{"compound": "cubic AlNaCs₂F₆", "space_group": "No. 225", "method": "DFT-PBEsol", "mean electron mass [m_e]": 0.45}
{"compound": "orthorhombic Mo₃WTe₈", "space_group": "No. 25", "method": "DFT-PBEsol", "remark": "doubtful", "mean electron mass [m_e]": 0.49}
{"compound": "YScAl2O6", "space_group": "P-3m1", "system": "+1% biaxial strain in the (10-10) plane", "method": "DFT-PBE", "mean electron mass [m_e]": 0.42}
{"compound": "trigonal AuAgI₂", "space_group": "No. 156", "method": "DFT-PBEsol", "mean electron mass [m_e]": 0.07}
{"compound": "rhombohedral PbSnSTe", "space_group": "No. 160", "method": "mBJ", "mean electron mass [m_e]": 0.42}
{"compound": "LaSc2S4Br", "space_group": "P4/mmm", "system": "+4.5% shear strain between [001] and [100]", "method": "DFT-PBE", "mean electron mass [m_e]": 0.73}
{"compound": "cubic TiBaO₃", "system": "-1.2% biaxial strain in the (001) plane", "method": "PW91", "mean electron mass [m_e]": 0.61, "measured": "unstrained TiBaO3 (P4mm): electron mass 6.5 m_e"}
{"compound": "rhombohedral Ga₅PAs₄", "space_group": "No. 160", "method": "DFT-r2SCAN", "mean electron mass [m_e]": 0.08}